First-principles data

With r²SCAN, we obtain for a (001) slab of scandium aluminum silicide (Sc<sub>3</sub>AlSi<sub>2</sub>) (Immm) a work function of 2.85 eV. Calculations on a (113) slab of intermetallic BaMg<sub>10</sub>Ag<sub>2</sub> (Fmmm) with r²SCAN yield a work function of 3.43 eV.